DFT results

Compound & Symmetry & Case & Theory & Remark & Result & observed \\
\hline
monoclinic CaRuCdH₆ & Cm & - & PBEsol+DMFT & - & largest lasting moment of a d shell in the paramagnet 0.014 μB; largest instantaneous moment of a d shell 1.231 μB & - \\
rhombohedral ordered Cd₀.₇₅Zn₀.₂₅Se & R3m & pressurized to 3 GPa & Stillinger-Weber (force field) & - & lowest optical phonon at the zone centre (negative if imaginary) 50.23 cm⁻¹ & - \\
hexagonal ZrAgZn & P-6m2 & - & HSE06 & - & volume 18 Å³/atom & - \\
ScSeO & Cmce & - & LDA & - & formation energy -2.6 eV/atom & - \\
tetragonal SrYAl₄ & I-4m2 & - & r2SCAN & - & lowest optical phonon at the zone centre (negative if imaginary) 100.6 cm⁻¹ & - \\
monoclinic MnSnNi₁₀ & C2/m & - & HSE06 & doubtful: the cell isn't fully relaxed & formation energy -0.2 eV/atom & - \\
tetragonal ordered Hg₀.₅Zn₀.₅Se₀.₇₅Te₀.₂₅ & P-4m2 & - & r2SCAN & - & volume 27 Å³/atom & - \\
tetragonal CsKTe & P4₂/mmc & - & PBEsol+D3(BJ) & - & volume 48 Å³/atom & - \\
NaLiAg2HfS4 & P-42m & - & r2SCAN+D3(BJ) & - & static dielectric constant 6 & - \\
ScRuNiGa & F-43m & - & r2SCAN & - & theoretical band gap 0.0 eV & - \\
hexagonal Ti₆ZnSb₂ & P-62m & - & PET-OMAD-S (machine-learned potential) & - & formation energy -0.4 eV/atom & - \\
hexagonal WRh₃ & P6₃/mmc & - & r2SCAN & - & density 14.56 g/cm³; mean distance to the nearest neighbour 2.682 Å; lattice constant a 5.466 Å; lattice constant c 4.341 Å; mean distance from the Rh site to its 12 nearest neighbours 2.708 Å & a = 5.453, c = 4.35 Å (MgCd3 type, ordered by annealing at 1200 C, X-ray diffraction) \\
Cu3SbTeS3 & R3m & - & PBEsol & - & longitudinal speed of sound in a polycrystal 4.094 km/s; transverse speed of sound in a polycrystal 1.765 km/s; elastic Debye temperature 215.9 K & - \\
rhombohedral BaNiCu₂ & R-3m & - & SevenNet-0 (machine-learned potential) & - & lowest optical phonon at the zone centre (negative if imaginary) 45.67 cm⁻¹ & - \\
Ga3AlN3As & P3m1 & +2.4% shear strain between [1-100] and [11-20] & optB88-vdW & - & density of states within about 0.2 eV of the Fermi level 0.129 states/eV per atom & - \\
orthorhombic ordered In₀.₂₅Ga₀.₂₅Al₀.₅P & Pmm2 & - & HSE06 & - & theoretical band gap 2.2 eV & - \\